We ran r2SCAN meta-GGA on a (100)-oriented LaCoIrGe2 surface (I-4m2) (4.1 Å film) and found that its workfunction is 3.99 eV.

When a (11-20)-oriented MgGa surface (P-6m2) (6.3 Å film) is calculated with rev-vdW-DF2, the workfunction is 3.54 eV.

We ran DFT-LDA on a (001)-oriented Ti4VN4 surface (I4/m) (4.2 Å film) and found that its workfunction is 3.28 eV.

When a (001)-oriented ZrIr2Si surface (Cmcm) (13.8 Å film) is calculated with vdW-DF, the workfunction is 3.63 eV.

We ran DFT (PBEsol) on a thin (100)-oriented layer of HfVGa (about 9 Å thick (on the ordered crystal's own axes), with Si for the outermost Ga) and found that its workfunction is 3.98 eV.

We ran r2SCAN meta-GGA on a (100)-oriented NbWGe4 surface (C2/m) (12.5 Å film) and found that its workfunction is 4.33 eV.

When the (0001) surface of VIr3 (P63/mmc) (8.6 Å film) is calculated with MS-B86bl, the workfunction is 5.38 eV.

We ran HISS on the (11-20) surface of Sc3S2 (R-3m) (3.6 Å film) and found that its workfunction is 3.05 eV.

When a (110)-oriented MgYPdAg surface (F-43m) (16.8 Å film) is calculated with HSE06 hybrid DFT, the workfunction is 3.31 eV.

When the (100) surface of TaNb3C2 (Pmn21) (4.6 Å film) is calculated with HSE06 hybrid DFT, the workfunction is 3.47 eV.

When a (001)-oriented TiTa5W6 surface (Immm) (13.6 Å film) is calculated with DFT (PBEsol), the workfunction is 4.89 eV.

When a (100)-oriented V7Ge surface (I4/mmm) (4.2 Å film) is calculated with r2SCAN meta-GGA, the workfunction is 4.38 eV.

We ran DFT (PBEsol) on the (0001) surface of Nb3Se4 (P63/m) (3.4 Å film) and found that its workfunction is 4.45 eV.

We ran GAM on a (100)-oriented SrPdAuSi2 surface (I-4m2) (4.3 Å film) (remark: doubtful) and found that its workfunction is 3.58 eV.

We ran DFT (PBEsol) on a (110)-oriented FeCoAl2 surface (Fm-3m) (8.0 Å film) and found that its workfunction is 4.85 eV.

When a (10-10)-oriented WCo5 surface (P-62m) (15.1 Å film) is calculated with r2SCAN meta-GGA (remark: doubtful), the workfunction is 4.53 eV.